Simulation summary

We ran DFT (r2SCAN) on the recoil ejection of N from the surface of rearranged form of bare β-Si3N4(0001) (primary knock-on atom N, 0.46 Å deeper than the outermost atom, 3 N–Si bonds to the slab, directed along the normal toward vacuum, 1.50 nm² cell, 0 K) and found that its mean length of its N-Si bonds to the surface (before the kick) is 1.80 Å, its pre-kick Bader charge of the kicked N is -2.21 e and its average QTAIM charge of the Si atoms directly bonded to it before the impulse is 3.00 e.